Calculated properties

1. Al₄GaN₅ [R3m]: LDA average volume per atom 10.4 Å³ per atom
2. Ti₃NbN₄ [R3̄m], under biaxial strain of +3% in the (0001) plane: PET-OMat-S (machine-learned potential) E(ε) − E(0) 21.36 meV per atom, average in-plane stress (tensile positive) 11.39 GPa
3. K₂SnBr₆ [Fm3̄m], at a pressure of 2 GPa: LDA computed smallest valence-to-conduction band gap at the same k-point 0.542 eV
4. chalcopyrite CuGaSe2 [I-42d]: HSE06 computed energy gap 1.36 eV; vs expt.: band gap 1.7 eV (chalcopyrite, 298 K)
5. Sc2CuS3Se [P-6m2], -0.75% uniaxial strain along [11-20]: PBE+D3(BJ) net magnetization 0.05 μB per atom
6. MnFe₂Ni₉ [Cmmm], under biaxial strain of +1.6% in the (001) plane: BLYP net magnetization 1.22 μB per atom
7. In₇GaNSb₇ [Cm]: PET-OMat-S (machine-learned potential) average volume per atom 32.4 Å³ per atom
8. CuSn₅O₆, 2D form: PBEsol nearest-neighbor distance averaged over all atoms 2.101 Å, geometric thickness (center to center of the outermost atoms) 2.538 Å, lattice constant a 3.931 Å, b-axis length 10.83 Å, ⟨d⟩ from the Cu site to its 4 NNs 1.926 Å
9. MgAuP [P6̄2m]: WC density of electronic states g(E) within roughly 0.2 eV on either side of the Fermi level 0.165 states/eV per atom
10. Ga₃AsSb₂ [I4̄m2], under biaxial strain of -1.5% in the (001) plane: LDA (remark: doubtful) E(ε) − E(0) 3.789 meV per atom
11. TiNbRu₄Al₂ [P4/mmm], under biaxial strain of -1% in the (001) plane: PBEsol average volume per atom 13.8 Å³ per atom
12. Bi₂Te₃, 2D form, +1% equibiaxial in-plane strain: PBE0@PBE electron affinity 4.09 eV
13. AlTaO₂Se₂ [Cmmm]: PBEsol lattice constant a 6.381 Å, b-axis length 8.613 Å, unit-cell edge length c 3.346 Å, density ρ 7.185 g/cm^3, nearest-neighbor distance averaged over all atoms 2.145 Å
14. RuRhNi₂Al₄ [R3̄m]: PBE average volume per atom 12.9 Å³ per atom
15. Sc₂Ge₂S₅, 2D form: LAK ionisation energy 6.35 eV
16. SnSe₂ [I4̄2d], with the lattice vectors of GeSe₂: PBE computed energy gap 1.11 eV; vs expt.: SnSe2 (P-3m1): band gap 1.0 eV (n-type)